compound	space group	case	method	remark	result
BaTm<sub>2</sub>O<sub>4</sub>	Cmcm	K<sub>Ba</sub> defect	r2SCAN, against HSE06's band edges	4f levels left out	defect's acceptor level, above the valence-band top 1.12 eV; defect's deepest level, from the nearer band edge 1.12 eV
chalcopyrite CuAlTe<sub>2</sub>	-	Cd<sub>Al</sub> defect	a hydrogen-like model (on r2SCAN's band mass)	a hydrogen-like estimate	defect's acceptor level, above the valence-band top 0.06 eV; defect's deepest level, from the nearer band edge 0.06 eV
Sr<sub>2</sub>Al<sub>2</sub>O<sub>5</sub>	Ima2	Hg<sub>Al</sub> defect	r2SCAN, against HSE06's band edges	-	defect's acceptor level, above the valence-band top 1.34 eV; defect's deepest level, from the nearer band edge 1.34 eV
Be<sub>2</sub>Sn<sub>2</sub>AsP<sub>3</sub>	C2	Ge<sub>P</sub> defect	r2SCAN, against HSE06's band edges	-	defect's acceptor level, above the valence-band top 0.27 eV; defect's deepest level, from the nearer band edge 0.27 eV; peak of the defect's emission 1.06 eV; defect's classical barrier to capture 1.83 eV
Mg<sub>3</sub>CdS<sub>4</sub>	P-43m	Ag<sub>Mg</sub> defect	r2SCAN, against HSE06's band edges	-	defect's acceptor level, above the valence-band top 1.69 eV; peak of the defect's emission 1.73 eV; defect's classical barrier to capture 2.14 eV
8-MnP<sub>4</sub>	C2/c	Mo<sub>Mn</sub> defect	r2SCAN, against HSE06's band edges	-	defect's acceptor level, above the valence-band top 0.25 eV; defect's deepest level, from the nearer band edge 0.25 eV; peak of the defect's emission 1.33 eV; defect's classical barrier to capture 6.50 eV
MgZn<sub>4</sub>Te<sub>5</sub>	P3m1	Ag<sub>Zn</sub> defect	r2SCAN+rVV10, against HSE06's band edges	with a trapped carrier that spread in a larger cell	defect's acceptor level, above the valence-band top 0.71 eV; defect's deepest level, from the nearer band edge 0.71 eV
Sr<sub>2</sub>Bi<sub>2</sub>Se<sub>5</sub>	P-3m1	O<sub>i</sub> defect	r2SCAN+rVV10, against HSE06's band edges	-	defect's acceptor level, above the valence-band top 0.61 eV; defect's deepest level, from the nearer band edge 0.61 eV
Mg<sub>2</sub>SnGeP<sub>4</sub>	I-4	Ti<sub>Sn</sub> defect	r2SCAN, against HSE06's band edges	-	defect's acceptor level, above the valence-band top 1.53 eV; defect's deepest level, from the nearer band edge 0.74 eV
Al<sub>2</sub>BiP	I-42d	Pt<sub>Al</sub> defect	r2SCAN+rVV10, against HSE06's band edges	-	defect's acceptor level, above the valence-band top 1.02 eV; defect's deepest level, from the nearer band edge 0.44 eV
Cs<sub>2</sub>In<sub>2</sub>Sb<sub>3</sub>	P2<sub>1</sub>/c	O<sub>i</sub> defect	r2SCAN+rVV10, against HSE06's band edges	-	defect's acceptor level, above the valence-band top 1.31 eV; defect's deepest level, from the nearer band edge 0.16 eV
Sr<sub>2</sub>HfO<sub>4</sub>	P4<sub>2</sub>/ncm	Cs<sub>Sr</sub> defect	r2SCAN, against HSE06's band edges	-	defect's acceptor level, above the valence-band top 1.44 eV; defect's deepest level, from the nearer band edge 1.44 eV; peak of the defect's emission 2.60 eV; defect's classical barrier to capture 1.22 eV
Al<sub>8</sub>SbAs<sub>7</sub>	F-43m	Mn<sub>Al</sub> defect	r2SCAN, against HSE06's band edges	-	defect's acceptor level, above the valence-band top 0.77 eV; defect's deepest level, from the nearer band edge 0.77 eV
AgMg<sub>2</sub>GaTe<sub>4</sub>	I-42m	Co<sub>Ga</sub> defect	r2SCAN+rVV10, against HSE06's band edges	-	defect's acceptor level, above the valence-band top 0.56 eV; defect's deepest level, from the nearer band edge 0.56 eV
MgZn<sub>2</sub>Te<sub>3</sub>	Cc	O<sub>i</sub> defect	r2SCAN+rVV10, against HSE06's band edges	-	defect's acceptor level, above the valence-band top 1.26 eV; defect's deepest level, from the nearer band edge 1.26 eV
GaAl3Sb4	P-43m	Be on Ga's site	a hydrogen-like model (on r2SCAN+rVV10's band mass)	a hydrogen-like estimate	defect's acceptor level, above the valence-band top 0.04 eV; defect's deepest level, from the nearer band edge 0.04 eV
Cu<sub>2</sub>CdGeTeS<sub>3</sub>	Cm	Cu<sub>Cd</sub> defect	a hydrogen-like model (on r2SCAN's band mass)	a hydrogen-like estimate	defect's acceptor level, above the valence-band top 0.05 eV; defect's deepest level, from the nearer band edge 0.05 eV
AgCu<sub>2</sub>AsS<sub>4</sub>	I-42m	v<sub>Cu</sub> defect	a hydrogen-like model (on r2SCAN's band mass)	a hydrogen-like estimate	defect's acceptor level, above the valence-band top 0.04 eV; defect's deepest level, from the nearer band edge 0.04 eV
Sc<sub>2</sub>GeTe<sub>4</sub>	C2/m	Ge<sub>Sc</sub> defect	a hydrogen-like model (on r2SCAN+rVV10's band mass)	a hydrogen-like estimate	defect's acceptor level, above the valence-band top 0.00 eV; defect's deepest level, from the nearer band edge 0.00 eV
Sb<sub>2</sub>SiTe<sub>4</sub>	R-3m	N<sub>i</sub> defect	a hydrogen-like model (on r2SCAN+rVV10's band mass)	a hydrogen-like estimate	defect's acceptor level, above the valence-band top 0.00 eV
InAlN<sub>2</sub>	Pmc2<sub>1</sub>	Ca<sub>Al</sub> defect	r2SCAN, against HSE06's band edges	-	defect's acceptor level, above the valence-band top 0.72 eV; defect's deepest level, from the nearer band edge 0.72 eV
Ba<sub>3</sub>ScBi<sub>3</sub>	Cmce	Mg<sub>Sc</sub> defect	r2SCAN+rVV10, against HSE06's band edges	-	defect's acceptor level, above the valence-band top 0.22 eV; defect's deepest level, from the nearer band edge 0.22 eV; peak of the defect's emission 0.82 eV; defect's classical barrier to capture 0.85 eV
ZnIn4P4S	R3m	interstitial F	a hydrogen-like model (on r2SCAN's band mass)	a hydrogen-like estimate	defect's acceptor level, above the valence-band top 0.05 eV; defect's deepest level, from the nearer band edge 0.05 eV